Simulation summary

Ti4CrS8 [No. 166]
functional: r²SCAN
average volume per atom: 19 Å3/atom

CrInBr4 [No. 66]
functional: r²SCAN+U+rVV10
average volume per atom: 30 Å3/atom

PtCaSrBa2 [No. 123]
functional: r²SCAN
average volume per atom: 46 Å3/atom

Sr2AcCoO5 [I4/mcm]
functional: r²SCAN+U
average volume per atom: 15 Å3/atom

Sn2Sc3 [No. 127]
functional: r²SCAN
average volume per atom: 24 Å3/atom

Sc6GeTe3Se2 [No. 12]
functional: r²SCAN
average volume per atom: 23 Å3/atom

Pb4Rb2O7 [No. 2]
functional: r²SCAN
average volume per atom: 19 Å3/atom

Tl3CaCd2F9 [P-3m1]
functional: r²SCAN
average volume per atom: 17 Å3/atom